Formula & Symmetry & Method & Remark & Total magnetic moment per atom [Bohr magnetons per atom] \\
\hline
V$_2$Mo$_2$Fe$_2$Si$_5$ & Ibam & PBEsol & the magnetic order is undecided & 0.00 \\
Hf$_4$N$_3$F$_2$ & P$\bar{3}$m1 & r2SCAN+D4 & - & 0.00 \\
Tb$_{11}$CdAuGe$_8$Si$_3$O$_{42}$ & P$\bar{3}$m1 & r2SCAN & 4f moments left out & 0.00 \\
Na$_2$ZnSnS$_4$ & I$\bar{4}$2m & r2SCAN & - & 0.00 \\